DFT results

Crystal, Space group, Theory, Computed band gap [eV]
Al1 Bi1 Lu1 Te3, P-3m1, HSE06 with spin-orbit coupling, 0.28
Pt5 Ti1 Zn2, P4/mmm, r²SCAN, 0.00
NaMnF3, Pnma, r2SCAN+U, 3.89
Ge4 S1 Te3, R-3m, r2SCAN+rVV10, 0.22
Be1 O3 Si1, C222, DD-RSH-CAM, 10.15
F6 O2 Si3, C2/c, HSE, 2.59
Ni2WTe2, Pnma, r²SCAN, 0.00
As3 Li5 Mg1 Zn1, P3m1, DD-RSH-CAM with spin-orbit coupling, 1.73
trirutile-type Al2TeO6, -, HSE, 4.23
LuBr3, R-3c, HSE, 5.02
Ba6 O21 Ta1 Tl1 Zr6, R-3, HSE, 4.06
B1 O8 Si1 Ta1 Zr1, I-4m2, HSE, 4.96